Computed values

Crystal; Symmetry; Case; Method; Remark; Energy released on relaxing charge state +5 from the equilibrium geometry of charge state +4 to its own [eV]; HR factor, q = +5, starting at the q = +4 geometry; Effective phonon frequency ħΩ for charge state +5 in the +5/+4 configuration coordinate diagram [meV]; Energy released on relaxing charge state +4 from the equilibrium geometry of charge state +5 to its own [eV]; HR factor, q = +4, starting at the q = +5 geometry; Effective phonon frequency ħΩ for charge state +4 in the +5/+4 configuration coordinate diagram [meV]
HfZrO4; Pc; S on O's site, on the O site with 2 Hf + 2 Zr neighbours at a mean 2.19 Å, net spin 1 μB at charge +5 and 0 μB at charge +4, in a metastable form at charge +5; DD-r2SCAN; "it has rearranged away from the named sites; one charge is never the lowest (negative U); an unsure charge correction; a lower structure may be missing; such values missed their lab check"; 0.93; 26; 29; 1.17; 32; 31